Computed values

r2SCAN gives Ag3CuY2 (P4mm, No. 99) an average volume of yttrium atoms by Bader partitioning of 15.6 Å³, an average volume of copper atoms by Bader partitioning of 20.1 Å³ and an average volume of silver atoms by Bader partitioning of 23.6 Å³.

r2SCAN predicts that Fe2SbSe3 (Pm, No. 6) has a logarithmic derivative of the magnetic moment with respect to volume of 1.31 and a hydrostatic bulk modulus of 50.5 GPa.

r²SCAN+rVV10 predicts that BiBa3O (Pm-3m, No. 221) has a modulus of elasticity in shear of 24.3 GPa, a Young's modulus E of 61.5 GPa, a lateral contraction ratio ν of 0.26, a mass per unit volume of 6.67 g/cm^3, a hydrostatic bulk modulus of 43.5 GPa and an A_U of 0.01.

r2SCAN predicts that AcGeIrO6 (P-31c) has a shortest Ge–O bond length of 1.90 Å, a shortest Ir–O bond length of 1.96 Å and a shortest Ac–O bond length of 2.53 Å.